{"compound": "SiO₂", "space_group": "C2/c, no. 15", "system": "(010) plane strained biaxially by -1.6%", "method": "non-SCC DFTB (tight binding)", "energy relative to the unstrained cell [meV/atom]": 2.167, "mean in-plane stress, positive in tension [GPa]": -1.576}
{"compound": "Sn₂Cu₃Ni₃", "space_group": "Pmm2, no. 25", "system": "uniaxial ε_[001] = +1%, ε⊥ = 0", "method": "MACE-MPA-0 (machine-learned potential)", "energy relative to the unstrained cell [meV/atom]": 0.797, "uniaxial stress, positive in tension [GPa]": 1.862}
{"compound": "Nb₂CN", "space_group": "R3̄m, no. 166", "system": "(0001) plane strained biaxially by +2.4%", "method": "SevenNet-l3i5 (machine-learned potential)", "energy relative to the unstrained cell [meV/atom]": 13.96, "mean in-plane stress, positive in tension [GPa]": 8.195}
{"compound": "YNi2Al3", "space_group": "P6/mmm", "system": "-3% biaxial strain in the (11-20) plane", "method": "PET-OMat-S (machine-learned potential)", "energy relative to the unstrained cell [meV/atom]": 20.76, "mean in-plane stress, positive in tension [GPa]": -7.252}
{"compound": "CdZnS2", "space_group": "P3m1", "system": "+2.4% biaxial strain in the (10-10) plane, other dimensions held", "method": "PET-OMat-S (machine-learned potential)", "energy relative to the unstrained cell [meV/atom]": 10.90, "mean in-plane stress, positive in tension [GPa]": 2.993}
{"compound": "GaInO₃", "space_group": "R3̄, no. 148", "system": "(0001) plane strained biaxially by +0.5%", "method": "CHGNet 0.3.0 (machine-learned potential)", "energy relative to the unstrained cell [meV/atom]": 0.439, "mean in-plane stress, positive in tension [GPa]": 1.238}
{"compound": "ordered Ta₀.₅Nb₀.₅As₀.₅P₀.₅", "space_group": "Imm2, no. 44", "system": "(001) plane strained biaxially by +0.75%", "method": "MACE-MPA-0 (machine-learned potential)", "energy relative to the unstrained cell [meV/atom]": 2.190, "mean in-plane stress, positive in tension [GPa]": 2.785}
{"compound": "ZnMnPI", "space_group": "Cm, no. 8", "system": "(010) plane strained biaxially by +0.75%", "method": "PET-OMat-S (machine-learned potential)", "remark": "doubtful", "energy relative to the unstrained cell [meV/atom]": 0.429, "mean in-plane stress, positive in tension [GPa]": 0.336}
{"compound": "Ga2AlAs3", "space_group": "Imm2", "system": "+3% uniaxial strain along [010]", "method": "PBE+D4", "energy relative to the unstrained cell [meV/atom]": 6.600, "uniaxial stress, positive in tension [GPa]": 3.052}
{"compound": "ThSb₂", "space_group": "P4/nmm, no. 129", "system": "(110) plane strained biaxially by +1.5%", "method": "PET-OMat-S (machine-learned potential)", "energy relative to the unstrained cell [meV/atom]": 6.046, "mean in-plane stress, positive in tension [GPa]": 2.126}
{"compound": "SnZn₃MgO₆", "space_group": "R3m, no. 160", "system": "-0.5% uniaxial strain parallel to [11̄00]", "method": "SevenNet-l3i5 (machine-learned potential)", "energy relative to the unstrained cell [meV/atom]": 0.112, "uniaxial stress, positive in tension [GPa]": -0.581}
{"compound": "TaBiBa₂O₆", "space_group": "R3̄, no. 148", "system": "(0001) plane strained biaxially by -1.6%", "method": "GGA-PBEsol", "remark": "doubtful", "energy relative to the unstrained cell [meV/atom]": 5.708}
{"compound": "PbSn₂Si", "space_group": "Pmm2, no. 25", "system": "+0.75% uniaxial strain parallel to [010]", "method": "PET-OMAD-S (machine-learned potential)", "energy relative to the unstrained cell [meV/atom]": 0.279, "uniaxial stress, positive in tension [GPa]": 0.372}
{"compound": "CsCl-type RbI", "space_group": "Pm3̄m, no. 221", "system": "(001) plane strained biaxially by -1%", "method": "r²SCAN", "energy relative to the unstrained cell [meV/atom]": 1.187, "mean in-plane stress, positive in tension [GPa]": -0.350}
{"compound": "K2Te", "space_group": "Fm-3m", "system": "+2.25% shear strain between [001] and [110]", "method": "DFT-LDA", "energy relative to the unstrained cell [meV/atom]": 0.462, "shear stress [GPa]": 0.165}
{"compound": "Nb₂BiGe₂Sb", "space_group": "P4mm, no. 99", "system": "(100) plane strained biaxially by -0.8%", "method": "PET-MAD-S 1.6 (machine-learned potential)", "energy relative to the unstrained cell [meV/atom]": 1.537, "mean in-plane stress, positive in tension [GPa]": -1.600}
{"compound": "In₂S₃", "space_group": "R3̄c, no. 167", "system": "(112̄0) plane strained biaxially by +1.5%", "method": "PET-OMat-S (machine-learned potential)", "energy relative to the unstrained cell [meV/atom]": 3.020, "mean in-plane stress, positive in tension [GPa]": 1.396}
{"compound": "Ni₆FeMn", "space_group": "P4/mmm, no. 123", "system": "ε_biax = +1% in the (001) plane, all other strains zero", "method": "MEAM (force field)", "energy relative to the unstrained cell [meV/atom]": 2.723, "mean in-plane stress, positive in tension [GPa]": 3.778}
{"compound": "PbTiO3", "space_group": "Amm2", "system": "-1% biaxial strain in the (001) plane", "method": "MACE-MPA-0 (machine-learned potential)", "energy relative to the unstrained cell [meV/atom]": 2.438, "mean in-plane stress, positive in tension [GPa]": -3.020}
{"compound": "MoSSe", "system": "sheet, +3% biaxial strain in its plane", "method": "PET-OMat-S (machine-learned potential)", "energy relative to the unstrained cell [meV/atom]": 23.05, "mean in-plane stress, positive in tension [N/m]": 3.869}
{"compound": "Bi2O3", "space_group": "Fdd2", "system": "+1% biaxial strain in the (010) plane", "method": "PET-MAD-S 1.6 (machine-learned potential)", "energy relative to the unstrained cell [meV/atom]": 0.660, "mean in-plane stress, positive in tension [GPa]": 0.624}
{"compound": "ZnCNi3", "space_group": "Pm-3m", "system": "+2% biaxial strain in the (001) plane", "method": "MACE-MPA-0 (machine-learned potential)", "energy relative to the unstrained cell [meV/atom]": 8.898, "mean in-plane stress, positive in tension [GPa]": 6.486}
{"compound": "AlSb", "system": "-1.6% uniaxial strain parallel to [110]", "method": "PET-MAD-S 1.6 (machine-learned potential)", "energy relative to the unstrained cell [meV/atom]": 1.674, "uniaxial stress, positive in tension [GPa]": -1.145}
{"compound": "CoPt3Ge4", "space_group": "Pm", "system": "-0.8% biaxial strain in the (010) plane", "method": "MACE-MPA-0 (machine-learned potential)", "energy relative to the unstrained cell [meV/atom]": 1.107, "mean in-plane stress, positive in tension [GPa]": -1.399}
{"compound": "RhMnLiO₄", "space_group": "Imma, no. 74", "system": "+1% uniaxial strain parallel to [100]", "method": "PET-OMat-S (machine-learned potential)", "energy relative to the unstrained cell [meV/atom]": 0.567, "uniaxial stress, positive in tension [GPa]": 1.667}
{"compound": "L21 Zn₂CuAu", "system": "+2% uniaxial strain parallel to [111]", "method": "SevenNet-l3i5 (machine-learned potential)", "energy relative to the unstrained cell [meV/atom]": 0.946, "uniaxial stress, positive in tension [GPa]": 0.987}
{"compound": "ordered Sn₀.₁₂₅Si₀.₃₇₅Ge₀.₅", "space_group": "Amm2, no. 38", "system": "(001) plane strained biaxially by +1.2%", "method": "GFN1-xTB (tight binding)", "energy relative to the unstrained cell [meV/atom]": 2.122, "mean in-plane stress, positive in tension [GPa]": 1.148}
{"compound": "V₃Ga₃N₈", "space_group": "P6̄, no. 174", "system": "uniaxial ε_[112̄0] = +1.6%, ε⊥ = 0", "method": "GGA-PBEsol", "energy relative to the unstrained cell [meV/atom]": 2.173, "uniaxial stress, positive in tension [GPa]": 3.362, "density of states within about 0.4 eV of the Fermi level [states/eV per atom]": 0.153}
{"compound": "ordered AlP₀.₅Sb₀.₅", "space_group": "R3m, no. 160", "system": "(0001) plane strained biaxially by +0.8%", "method": "GGA-PBE", "energy relative to the unstrained cell [meV/atom]": 1.347, "mean in-plane stress, positive in tension [GPa]": 1.048}
{"compound": "SnTiBa₂O₆", "space_group": "P4/mmm, no. 123", "system": "(001) plane strained biaxially by +0.8%", "method": "rigid-ion Morse (force field)", "energy relative to the unstrained cell [meV/atom]": 1.365, "mean in-plane stress, positive in tension [GPa]": 2.010}
{"compound": "In4TeSeS2", "space_group": "P3m1", "system": "+1.5% biaxial strain in the (0001) plane", "method": "PBE+D3(BJ)", "energy relative to the unstrained cell [meV/atom]": 2.758, "mean in-plane stress, positive in tension [GPa]": 0.984}
{"compound": "wurtzite InAs", "space_group": "P63mc", "system": "-1% uniaxial strain along [1-100]", "method": "PET-OMAD-S (machine-learned potential)", "energy relative to the unstrained cell [meV/atom]": 0.590, "uniaxial stress, positive in tension [GPa]": -0.656}